a Si dangling bond (backed by three O) with Sb in place of the Si near the interface of SiO2 on Si0.75Ge0.25(001) strained to Si (3.6 Å into the amorphous SiO2 from interface 2) was studied in HSE06 (remark: one site in one model; shallow levels aren't counted), where its thermodynamically stable charge state for all Fermi levels in the Si0.75Ge0.25 gap equals 0.00 e.